Computed values

## the reaction Ru(CO)* → Ru* + CO* on Ru(0001) precovered with 9.8 CO per nm², 1.02 nm² cell
RPBE//rev-vdW-DF2 results
remark: an adsorbed state may be short-lived; only an estimate, as no saddle converged
activation barrier from the adsorbed reactant: 0.22 eV

## the reaction MoO2Br2* → MoOBr2* + O* on Mo(110) precovered with 3.6 Br per nm², 1.12 nm² cell
optB88-vdW//rev-vdW-DF2 results
remark: the same calculation in rev-vdW-DF2 missed its lab check on clean surfaces' barriers; the layer rearranges into a higher form than its reference, and a lower one may exist; it may split as it lands
activation barrier from the adsorbed reactant: 0.66 eV